{"formula": "LaAlRu", "sg": "Imma", "xc": "r²SCAN", "remark": "doubtful: it includes the strain energy of another functional's geometry", "mixing energy relative to LaRu2 and LaAl2 in the Fd-3m structure [meV atom⁻¹]": -151.4}